Calculated properties

When a 2D sheet of CdCa<sub>2</sub>I<sub>6</sub> (space group P-31m, #162) (4 layers) is calculated with r2SCAN+D3(BJ) (remark: doubtful: the cell may not be fully relaxed), the CBM depth below vacuum is 3.80 eV.
We ran DFT-LDA on Sb substituting for Pt in Pt2Si (space group I4/mmm) (25% Sb) and found that its average DOS within approximately ±0.4 eV of the Fermi level is 0.406 states/eV per atom.